DFT results

crystal; symmetry; functional; result
GeSi5; C2/m; GFN1-xTB (tight binding); "shear modulus (Hill average) 44.85 GPa; Young's modulus (Hill average) 114.2 GPa; Poisson's ratio (Hill average) 0.273; Vickers hardness (empirical estimate) 6.772 GPa; longitudinal speed of sound in a polycrystal 7.368 km/s; transverse speed of sound in a polycrystal 4.119 km/s"
Ag4CuMg3; C222; PET-OMAD-S (machine-learned potential); "shear modulus (Hill average) 28.27 GPa; Young's modulus (Hill average) 75.90 GPa; highest zone-centre vibration of the computed cell 298.1 cm⁻¹; energy of mixing from Mg3Cu5 and Mg3Ag5 in the C222 structure 12.11 meV/atom; Poisson's ratio (Hill average) 0.342; longitudinal speed of sound in a polycrystal 4.074 km/s"
Sn3ZnO4; Pmm2; MACE-MPA-0+D3(BJ) (machine-learned potential); "shear modulus (Hill average) 16.89 GPa; Young's modulus (Hill average) 44.65 GPa; Poisson's ratio (Hill average) 0.322"
Ga6P2NAs3; P31m; PET-OMat-S (machine-learned potential); "shear modulus (Hill average) 45.70 GPa; Young's modulus (Hill average) 113.6 GPa; highest zone-centre vibration of the computed cell 506.4 cm⁻¹; energy of mixing from Ga2PAs and Ga2NAs in the P3m1 structure -26.21 meV/atom"